DFT results

MoI3 on Si-terminated hexagonal MoSi2(10-11) by r2SCAN+rVV10//rev-vdW-DF2 (remark: the same calculation in rev-vdW-DF2 missed its lab check; the surface itself rearranges; some starts fell apart, so it may be short-lived) -> adsorption energy, with more negative values meaning stronger binding -4.40 eV, formation energy E_f with respect to solid molybdenum and gaseous HI and H2 -3.99 eV
clean TiN(100) slab, O atom (bonded to C, and to Ti of the surface) of intact adsorbed CF3COOH, adsorbed at a surface density of 0.86 × 10¹⁴ per cm² by RPBE ΔSCF on r2SCAN+rVV10 geometries (remark: its lab check passed, but had no case like this; at best metastable, as a reacted form is lower) -> BE(O 1s) relative to the Fermi edge with single-line experimental calibration 531.55 eV